formula, case, theory, remark, result
"Si(100)-(2×1), with one NH2 and one H on each dimer, and every NH2 on the same side of the row", "band of the antisymmetric N-H stretch of NH2 bonded to Si (the lower in wavenumber of 2 such; one mode per cell) at the reacting site after the step N-H* + MoO2Cl2 → N-MoO2Cl* + HCl, 1.2 nm² cell", r2SCAN+rVV10, the product may have lower forms, average length of the stretching bonds 1.015 angstrom; longitudinal Cartesian force constant between the bonded atoms 40.8 eV/Å²
α-cristobalite SiO2(101) with 4.9 single silanols per nm², "band of the Si-O stretch of O bonded to Hf and Si (mixed with the Hf-O stretch of O bonded to Hf and Si; one mode per cell) at the reacting site after the step O-H* + HfCl4 → O-HfCl3* + HCl, 1.6 nm² cell", rev-vdW-DF2, the product may have lower forms, average length of the stretching bonds 1.631 angstrom
β-Si3N4(0001) with 6.0 NH2 and 6.0 NH per nm², "band of the antisymmetric Mo-F stretch of F bonded to Mo (mixed with the motion of the slab's own bonds; the higher in wavenumber of 2 such; 2 modes per cell) at the reacting site after the step N-MoF5* + NH3 → N-MoF4(NH2)* + HF (earlier: MoF6 binds at N-H and loses F as HF; one surface proton had also moved), 1.5 nm² cell", rev-vdW-DF2, the product may have lower forms, average length of the stretching bonds 1.941 angstrom
hydroxylated α-Al2O3(0001) surface with 15.3 bridging OH groups per nm², "band of the Si-O stretch of O bonded to two Al and Si (one mode per cell) at the reacting site after the step O-H* + SiCl4 → O-SiCl3* + HCl, 1.4 nm² cell", PBEsol, the product may have lower forms, average length of the stretching bonds 1.591 angstrom
"hydroxylated monoclinic HfO2(-111), with 2.3 terminal OH and 2.3 bridging OH per nm²", "band of the Hf-O stretch of OH bonded to Hf (mixed with the torsion of OH bonded to Hf; one mode per cell) at the reacting site before the step OH* + CF3COOH → O2CCF3* + H2O, 1.3 nm² cell", r2SCAN+rVV10, -, average length of the stretching bonds 2.037 angstrom; longitudinal Cartesian force constant between the bonded atoms 12.6 eV/Å²; weight of the assigned motion in the band 68 %
"Ge(100)-(2×1), with one H on each dimer atom", "band of the symmetric Hf-N stretch of N bonded to two C and Hf (mixed with the rock of CH3 bonded to N; one mode per cell) at the reacting site after the step Ge-H* + Hf(NMe2)4 → Ge-Hf(NMe2)3* + HNMe2, 1.3 nm² cell", PBEsol, the product may have lower forms, average length of the stretching bonds 2.004 angstrom
"fluorinated bixbyite In2O3(111), with 10.1 F per nm²", "band of the In-F stretch of F bonded to In (one mode per cell), 1.8 nm² cell", rev-vdW-DF2, one of several forms of this termination, average length of the stretching bonds 1.982 angstrom